1. RhSiTa<sub>4</sub> [I422, #97]: HSE06 calculated band gap 0.00 eV
2. Al<sub>4</sub>AsGaN<sub>4</sub> [I-4m2, #119], uniaxial strain ε = -1.5% along [001]: HSE06 calculated band gap 0.00 eV
3. TaW2S2Se4 [P3m1], at 4 GPa: HSE06+D3(BJ) calculated band gap 0.00 eV
4. CGeZr<sub>2</sub> MAX phase, +0.75% biaxial strain parallel to (0001): HSE06 calculated band gap 0.00 eV
5. Al<sub>6</sub>MnZn<sub>2</sub> [P-62c, #190]: r²SCAN calculated band gap 0.00 eV
6. cubic indium nitride: r2SCAN+D3(BJ) calculated band gap 0.00 eV; vs measured: band gap 0.61 eV (zincblende, direct)
7. Co<sub>2</sub>NiPd<sub>3</sub> [C2/m, #12]: optB88-vdW calculated band gap 0.00 eV
8. InGaCrAlO6 [R3], spins 120° spiral: HISS calculated band gap 5.35 eV
9. MgPd2Zn [Pm-3m]: HSE06 calculated band gap 0.00 eV
10. CaVCrB6 [Imm2], -1.6% biaxial strain in the (001) plane: HSE12s calculated band gap 0.00 eV
11. TiAl7 [Fm-3m], -1% biaxial strain in the (001) plane: PBEsol calculated band gap 0.00 eV
12. trirutile LiNbO<sub>6</sub>W: HSE06 calculated band gap 3.95 eV